DFT results

Calculations on Ba2ZrVO6 (space group I4/mmm) with r2SCAN+U shifted to the HSE06 gap yield a calculated blueshift of the absorption onset from the bandgap of 1.43 eV, a direct-transition absorption onset at α = 10 × 10⁴ cm⁻¹ of 4.29 eV, an α_dir(589 nm) of 0.00 per μm and an ideal solar conversion efficiency of a 0.5 micron thick PV cell without phonon-assisted absorption of 1.5 %. With r2SCAN+rVV10 shifted to the HSE06 gap, we obtain for AuPSe (space group No. 29) a calculated blueshift of the absorption onset from the bandgap of 0.44 eV, a direct-transition absorption onset at α = 10 × 10⁴ cm⁻¹ of 1.61 eV, an α_dir(589 nm) of 51 per μm and an ideal solar conversion efficiency of a 0.5 micron thick PV cell without phonon-assisted absorption of 16.5 %. Calculations on C14H8Br2N2O2Re (space group No. 2) with r2SCAN+rVV10 shifted to the HSE06 gap yield a calculated blueshift of the absorption onset from the bandgap of 0.02 eV, a direct-transition absorption onset at α = 10 × 10⁴ cm⁻¹ of 2.53 eV, an α_dir(589 nm) of 0.00 per μm and an ideal solar conversion efficiency of a 0.5 micron thick PV cell without phonon-assisted absorption of 18.8 %. Calculations on MnP2S8 (space group P-1) with r2SCAN+rVV10 shifted to the HSE06 gap yield a calculated blueshift of the absorption onset from the bandgap of 0.06 eV, a direct-transition absorption onset at α = 10 × 10⁴ cm⁻¹ of 1.67 eV, an α_dir(589 nm) of 19 per μm and an ideal solar conversion efficiency of a 0.5 micron thick PV cell without phonon-assisted absorption of 29.2 %. With r2SCAN shifted to the HSE06 gap, we obtain for La2SrGeN4 (space group No. 63) a calculated blueshift of the absorption onset from the bandgap of 0.64 eV, a direct-transition absorption onset at α = 10 × 10⁴ cm⁻¹ of 2.80 eV, an α_dir(589 nm) of 0.23 per μm and an ideal solar conversion efficiency of a 0.5 micron thick PV cell without phonon-assisted absorption of 12.9 %. Calculations on C14H15N3O4 (space group P-1) with r2SCAN+rVV10 shifted to the HSE06 gap yield a calculated blueshift of the absorption onset from the bandgap of 0.01 eV, a direct-transition absorption onset at α = 10 × 10⁴ cm⁻¹ of 2.65 eV, an α_dir(589 nm) of 0.00 per μm and an ideal solar conversion efficiency of a 0.5 micron thick PV cell without phonon-assisted absorption of 10.0 %. With r2SCAN+rVV10 shifted to the HSE06 gap, we obtain for C12H12N2Te2 (space group No. 2) a calculated blueshift of the absorption onset from the bandgap of 0.02 eV, a direct-transition absorption onset at α = 10 × 10⁴ cm⁻¹ of 2.98 eV, an α_dir(589 nm) of 0.00 per μm and an ideal solar conversion efficiency of a 0.5 micron thick PV cell without phonon-assisted absorption of 17.0 %. Calculations on RuZnRbCl6 (space group No. 149) with r2SCAN+rVV10 shifted to the HSE06 gap yield a calculated blueshift of the absorption onset from the bandgap of 0.03 eV, a direct-transition absorption onset at α = 10 × 10⁴ cm⁻¹ of 3.94 eV, an α_dir(589 nm) of 2.3 per μm and an ideal solar conversion efficiency of a 0.5 micron thick PV cell without phonon-assisted absorption of 11.4 %. Calculations on CaAu2Br8 (space group I422) with r2SCAN+rVV10 shifted to the HSE06 gap yield a calculated blueshift of the absorption onset from the bandgap of 0.07 eV, a direct-transition absorption onset at α = 10 × 10⁴ cm⁻¹ of 1.96 eV and an ideal solar conversion efficiency of a 0.5 micron thick PV cell without phonon-assisted absorption of 29.9 %. With r2SCAN shifted to the HSE06 gap, we obtain for PdSi3P2 (space group No. 1) a calculated blueshift of the absorption onset from the bandgap of 0.72 eV, a direct-transition absorption onset at α = 10 × 10⁴ cm⁻¹ of 1.44 eV, an α_dir(589 nm) of 41 per μm and an ideal solar conversion efficiency of a 0.5 micron thick PV cell without phonon-assisted absorption of 4.5 %. With r2SCAN+rVV10 shifted to the HSE06 gap, we obtain for K2CdUS4 (space group P2/m) a calculated blueshift of the absorption onset from the bandgap of 0.30 eV, a direct-transition absorption onset at α = 10 × 10⁴ cm⁻¹ of 3.17 eV, an α_dir(589 nm) of 0.00 per μm and an ideal solar conversion efficiency of a 0.5 micron thick PV cell without phonon-assisted absorption of 6.1 %. Calculations on NpCr3Na4S8 (space group No. 166) with r2SCAN shifted to the HSE06 gap yield a calculated blueshift of the absorption onset from the bandgap of 0.12 eV, a direct-transition absorption onset at α = 10 × 10⁴ cm⁻¹ of 1.34 eV, an α_dir(589 nm) of 35 per μm and an ideal solar conversion efficiency of a 0.5 micron thick PV cell without phonon-assisted absorption of 28.9 %. With r2SCAN shifted to the HSE06 gap, we obtain for Cu3Cr(PO4)4 (space group Pm) a calculated blueshift of the absorption onset from the bandgap of 0.27 eV, a direct-transition absorption onset at α = 10 × 10⁴ cm⁻¹ of 1.82 eV, an α_dir(589 nm) of 19 per μm and an ideal solar conversion efficiency of a 0.5 micron thick PV cell without phonon-assisted absorption of 24.1 %. With r2SCAN+rVV10 shifted to the HSE06 gap, we obtain for MgCeTl2Se4 (space group No. 10) a calculated blueshift of the absorption onset from the bandgap of 0.83 eV, a direct-transition absorption onset at α = 10 × 10⁴ cm⁻¹ of 2.24 eV, an α_dir(589 nm) of 6.0 per μm and an ideal solar conversion efficiency of a 0.5 micron thick PV cell without phonon-assisted absorption of 13.0 %. Calculations on Pb5SnBr12 (space group C2/m) with r2SCAN shifted to the HSE06 gap with spin–orbit coupling yield a calculated blueshift of the absorption onset from the bandgap of 0.50 eV, a direct-transition absorption onset at α = 10 × 10⁴ cm⁻¹ of 3.54 eV, an α_dir(589 nm) of 0.00 per μm and an ideal solar conversion efficiency of a 0.5 micron thick PV cell without phonon-assisted absorption of 7.1 %. Calculations on Pb2KCsAs2 (space group No. 156) with r2SCAN+rVV10 shifted to the HSE06 gap yield a calculated blueshift of the absorption onset from the bandgap of 0.18 eV, a direct-transition absorption onset at α = 10 × 10⁴ cm⁻¹ of 1.69 eV, an α_dir(589 nm) of 23 per μm and an ideal solar conversion efficiency of a 0.5 micron thick PV cell without phonon-assisted absorption of 19.7 %. Calculations on PuHgAgO5 (space group No. 15) with r2SCAN shifted to the HSE06 gap yield a calculated blueshift of the absorption onset from the bandgap of 0.04 eV, a direct-transition absorption onset at α = 10 × 10⁴ cm⁻¹ of 2.15 eV, an α_dir(589 nm) of 8.8 per μm and an ideal solar conversion efficiency of a 0.5 micron thick PV cell without phonon-assisted absorption of 24.0 %. With r2SCAN+U+rVV10 shifted to the HSE06 gap, we obtain for MnHg2NaCl8 (space group No. 2) a calculated blueshift of the absorption onset from the bandgap of 0.24 eV, a direct-transition absorption onset at α = 10 × 10⁴ cm⁻¹ of 3.06 eV, an α_dir(589 nm) of 0.00 per μm and an ideal solar conversion efficiency of a 0.5 micron thick PV cell without phonon-assisted absorption of 14.3 %. Calculations on MnLaN2 (space group No. 59) with r2SCAN shifted to the HSE06 gap yield a calculated blueshift of the absorption onset from the bandgap of 0.47 eV, a direct-transition absorption onset at α = 10 × 10⁴ cm⁻¹ of 1.91 eV, an α_dir(589 nm) of 15 per μm and an ideal solar conversion efficiency of a 0.5 micron thick PV cell without phonon-assisted absorption of 21.0 %. Calculations on Rh2CeO5 (space group No. 62) with r2SCAN shifted to the HSE06 gap yield a calculated blueshift of the absorption onset from the bandgap of 0.04 eV, a direct-transition absorption onset at α = 10 × 10⁴ cm⁻¹ of 2.11 eV, an α_dir(589 nm) of 9.9 per μm and an ideal solar conversion efficiency of a 0.5 micron thick PV cell without phonon-assisted absorption of 22.5 %. Calculations on RbHgUCl6 (space group P-31c) with r2SCAN+rVV10 shifted to the HSE06 gap yield a calculated blueshift of the absorption onset from the bandgap of 0.03 eV, a direct-transition absorption onset at α = 10 × 10⁴ cm⁻¹ of 1.60 eV, an α_dir(589 nm) of 5.0 per μm and an ideal solar conversion efficiency of a 0.5 micron thick PV cell without phonon-assisted absorption of 26.1 %. With r2SCAN shifted to the HSE06 gap, we obtain for BaCaSi (space group P4/nmm) a calculated blueshift of the absorption onset from the bandgap of 0.01 eV, a direct-transition absorption onset at α = 10 × 10⁴ cm⁻¹ of 1.59 eV, an α_dir(589 nm) of 38 per μm and an ideal solar conversion efficiency of a 0.5 micron thick PV cell without phonon-assisted absorption of 12.6 %. With r2SCAN shifted to the HSE06 gap, we obtain for CuPbNaO4 (space group No. 74) a calculated blueshift of the absorption onset from the bandgap of 0.66 eV, a direct-transition absorption onset at α = 10 × 10⁴ cm⁻¹ of 2.38 eV, an α_dir(589 nm) of 1.2 per μm and an ideal solar conversion efficiency of a 0.5 micron thick PV cell without phonon-assisted absorption of 14.7 %. With r2SCAN+rVV10 shifted to the HSE06 gap, we obtain for RbAsS3 (space group No. 4) a calculated blueshift of the absorption onset from the bandgap of 0.03 eV, a direct-transition absorption onset at α = 10 × 10⁴ cm⁻¹ of 3.08 eV, an α_dir(589 nm) of 0.00 per μm and an ideal solar conversion efficiency of a 0.5 micron thick PV cell without phonon-assisted absorption of 7.6 %.